{"compound": "(100) ε-AuSn2 surface", "system": "outermost layer Sn, subsurface Sn and Au", "method": "r2SCAN", "perpendicular relaxation of the outermost tin atoms away from the slab's central plane [Å]": 0.09}
{"compound": "Al0.867Sc0.133N", "space_group": "P63mc", "system": "random alloy", "method": "r2SCAN", "formation energy [eV/atom]": -1.6}